Computed values

Calculations on an ordered monolayer of the thiol C2H6S (R-SH → RS* + ½ H2, R = ethyl) on bare Pt(111) surface (packing density 3.75 molecules/nm², 1 per supercell) with rev-vdW-DF2 (remark: not checked against measurements) yield a reaction energy per molecule (from the uncoated surface and the gas, negative if favourable) of -1.65 eV, a reaction energy per area (from the uncoated surface and the gas, negative if favourable) of -6.2 eV/nm² and a work function of the uncoated surface of 5.97 eV.

With LAK on r²SCAN geometries, we obtain for a Ga atom (bonded to 5 O; to 4 O without the defect; 2.84 Å from the defect) at an O vacancy (charge +2; the missing O was bonded to 3 Ga; nearest metals Ga at 2.4 Å, Ga at 2.8 Å, Ga at 2.9 Å, Ga at 3.2 Å and Ga at 3.3 Å) in amorphous In-Ga-Zn oxide (In:Ga:Zn = 1:4:1) (remark: such values missed their lab check; a learned potential made the glass; includes a lasting rearrangement of the glass) a quadrupole coupling C_Q of ⁷¹Ga of -15.3 MHz.

With ωB97X-D3(BJ), we obtain for the vapor-phase ligand-exchange reaction of Zr(N(CH<sub>3</sub>)<sub>2</sub>)4 with SiH<sub>2</sub>Cl<sub>2</sub> to Zr(N(CH<sub>3</sub>)<sub>2</sub>)3Cl + SiH<sub>2</sub>ClN(CH<sub>3</sub>)<sub>2</sub> a Zr-N distance (reacting bond in the first reactant) of 2.05 Å, a Zr-N Mayer bond order (reacting bond in the first reactant) of 0.90, a Hirshfeld charge on the Zr in the first reactant of 0.67 e, a Si-Cl distance (reacting bond in the second reactant) of 2.04 Å, a Si-Cl Mayer bond order (reacting bond in the second reactant) of 1.18 and a Hirshfeld charge on the Si in the second reactant of 0.35 e.

Calculations on an In atom (with a share of the trapped electrons; neighbours O at 2.20, 2.28, 2.29 and 2.38 Å; H at 1.83 Å; nearest metal Ga at 2.63 Å; 1.83 Å from the defect) at an O vacancy with one H 2.8 Å away (charge -1; as H on metal; the missing O was bonded to 1 In, 1 Ga and 2 Zn; the metals nearest to the vacant site are Ga at 1.5 Å, In at 1.8 Å, Zn at 2.7 Å, Zn at 2.9 Å and Zn at 3.0 Å) in amorphous phase of In-Ga-Zn-O with 3:1:2 cation stoichiometry with r²SCAN ΔSCF (remark: not checked against measurements; a learned potential made the glass; it may ionize in a larger cell; metals trap two of the electrons, and in HSE06 such forms are almost never as stable as charge +1; without the cell's charged background, about 0.2 eV higher per unit of positive charge) yield a core-level In 3d binding-energy shift (relative to its element's mean in the defect-free film) of -0.69 eV.